Q: What does r²SCAN give for SrHf₄(AsO₄)₆ [R3̄]?
A: The rms displacement of Sr along c at 298 K is 0.073 Å, the square root of the mean-square displacement (MSD) of Sr along an axis normal to c at 298 K is 0.196 Å, the rms displacement of Hf along c at 298 K is 0.069 Å, the square root of the mean-square displacement (MSD) of Hf along an axis normal to c at 298 K is 0.077 Å, the rms displacement of As along c at 298 K is 0.085 Å and the square root of the mean-square displacement (MSD) of As along an axis normal to c at 298 K is 0.078 Å.

Task: estimate the r²SCAN result for Ba₄GaSbO₈ [Cmmm].
Answer: rms vibrational amplitude of Sb in the a direction at 298 K 0.059 Å, RMS atomic displacement (Sb, b axis, 298 K) 0.061 Å, rms displacement of Sb along c at 298 K 0.059 Å, rms vibrational amplitude of O in the a direction at 298 K 0.092 Å, RMS atomic displacement (O, b axis, 298 K) 0.087 Å and rms displacement of O along c at 298 K 0.091 Å